Simulation summary

Calculations on a free-standing (010) film of 6 cation layers cut from monoclinic (P21/c) HfO2 (at +3% biaxial strain, bare) with r²SCAN+rVV10 (remark: not checked against measurements) yield a surface energy (mean of both faces, relative to the equally strained crystal) of 2.0 J/m^2, a total energy referenced to the zero-strain bulk monoclinic phase (space group P21/c) of 624.2 meV per cation, an energy of the equally strained parent crystal relative to the unstrained bulk monoclinic (P21/c) phase of 50.8 meV per cation and a magnitude of the vacuum potential step across the slab of 0.00 eV.